Computed values

CaCu4Sb2 (P4_2/mnm) | DFT (r2SCAN) | average DOS within approximately ±0.4 eV of the Fermi level: 0.247 states/eV per atom